An ultrathin sheet of magnesium vanadium iodide MgVI4 (P2/m) (thickness 1 layer) was studied in rVV10, where its harmonic mean of the directional hole effective masses equals 2.731 m_0 and its largest local spin magnetic moment μ_spin equals 2.745 μ_B.

Within DFT (PBEsol), Zn8S2TeSe5 (Pm) is found to have a harmonic mean of the directional hole effective masses of 0.273 m_0, a median optical transition energy of 5.285 eV and a formation energy referenced to the R3m phases of Zn4STe3 and Zn4SSe3 of 7.951 meV per atom.

Within DFT (PBEsol), Na3TaTe4 (R3m) is found to have a harmonic mean of the directional hole effective masses of 0.399 m_0.

An ultrathin sheet of alpha-magnesium dichloride (R-3m) (thickness 1 layer) was studied in HLE16 (remark: doubtful), where its harmonic mean of the directional hole effective masses equals 1.486 m_0.

Y2S2Se (Immm) was studied in DFT-LDA, where its harmonic mean of the directional hole effective masses equals 0.585 m_0, its shear modulus (VRH average) equals 27.71 GPa, its polycrystalline Young's modulus (Hill) equals 71.74 GPa, its Poisson's ratio (Voigt–Reuss–Hill average) equals 0.294 and its vL (polycrystal) equals 4.789 km s⁻¹.

CsRbBr2F2 (Cmcm) was studied in DFT (PBEsol) (remark: doubtful), where its harmonic mean of the directional hole effective masses equals 2.446 m_0.

Within DFT (PBEsol), CsTiSeS2 (P-1) is found to have a harmonic mean of the directional hole effective masses of 1.183 m_0, a shear modulus (VRH average) of 7.37 GPa, a polycrystalline Young's modulus (Hill) of 19.62 GPa, a Poisson's ratio (Voigt–Reuss–Hill average) of 0.332 and a vL (polycrystal) of 2.871 km s⁻¹.

SnGeSeTe (R3m) was studied in AM05 (remark: doubtful: the gap is so narrow that the bands may be inverted), where its harmonic mean of the directional hole effective masses equals 0.127 m_0.

Within DFT (r2SCAN), the manganese platinum sulfide Mn3PtS8 (R-3m) is found to have a harmonic mean of the directional hole effective masses of 1.491 m_0 and a largest local spin magnetic moment μ_spin of 3.129 μ_B.

Cu2CdSiS2Te2 (Fmm2) was studied in DFT (PBEsol), where its harmonic mean of the directional hole effective masses equals 0.443 m_0.

Within DFT (PBEsol), the cesium strontium lead selenide Cs2SrPb2Se4 (C2/m) is found to have a harmonic mean of the directional hole effective masses of 0.952 m_0, a shear modulus (VRH average) of 9.53 GPa, a polycrystalline Young's modulus (Hill) of 24.59 GPa, a Poisson's ratio (Voigt–Reuss–Hill average) of 0.291 and a vL (polycrystal) of 2.388 km s⁻¹.

Na2SnGeF4Br2 (Pm) was studied in rSCAN (remark: doubtful), where its harmonic mean of the directional hole effective masses equals 1.668 m_0.

Within rev-vdW-DF2, TeSePtS6 (Cm) (remark: doubtful: it relaxed to a cell whose proportions differ from the given one's by over 8%) is found to have a harmonic mean of the directional hole effective masses of 0.738 m_0 and a formation energy referenced to the C2/m phases of Te2PtS6 and Se2PtS6 of 7.279 meV per atom.

the barium strontium tin telluride Ba3SrSn2Te6 (P1) was studied in SOGGA, where its harmonic mean of the directional hole effective masses equals 0.740 m_0.

Within optPBE-vdW, Mg2ZrTiO6 (P21/c) is found to have a harmonic mean of the directional hole effective masses of 0.808 m_0.

the potassium nickel palladium telluride K4NiPdTe4 (C2/m) was studied in hybrid DFT (HSE06), where its harmonic mean of the directional hole effective masses equals 0.471 m_0.

Within r2SCAN+D3(BJ), the barium strontium magnesium hydride BaSrMgH6 (P3m1) is found to have a harmonic mean of the directional hole effective masses of 1.015 m_0 and a median optical transition energy of 6.543 eV.

the yttrium scandium indium nitride Y3Sc2InN6 (Pmm2) was studied in DFT (r2SCAN), where its harmonic mean of the directional hole effective masses equals 0.434 m_0, its shear modulus (VRH average) equals 123.8 GPa, its polycrystalline Young's modulus (Hill) equals 302.8 GPa, its formation energy referenced to the Pmmm phases of YScN2 and YInN2 equals 10.00 meV per atom, its Poisson's ratio (Voigt–Reuss–Hill average) equals 0.223 and its vL (polycrystal) equals 7.752 km s⁻¹.

the cadmium mercury zinc sulfide Cd2Hg2ZnS5 (I-4m2) was studied in DFT-LDA, where its harmonic mean of the directional hole effective masses equals 0.180 m_0.

Within DFT-LDA, the tin zirconium fluoride Sn2ZrF8 (C2/m) is found to have a harmonic mean of the directional hole effective masses of 1.006 m_0.

Within DFT (r2SCAN), Y3LuSc4In2N10 (C2) is found to have a harmonic mean of the directional hole effective masses of 0.462 m_0 and a formation energy referenced to the C2 phases of Y2Sc2InN5 and Lu2Sc2InN5 of 4.718 meV per atom.

Bi6O8ICl (I4/mmm) was studied in DFT (PBEsol), where its harmonic mean of the directional hole effective masses equals 4.263 m_0 and its formation energy referenced to the P4/mmm phases of Bi3O4I and Bi3O4Cl equals 7.387 meV per atom.

Pb3Sn2STe4 (R3m) was studied in vdW-DF2 (remark: doubtful), where its harmonic mean of the directional hole effective masses equals 0.130 m_0.

Within rev-vdW-DF2, the platinum palladium sulfide PtPdS4 (C2/m) is found to have a harmonic mean of the directional hole effective masses of 1.690 m_0.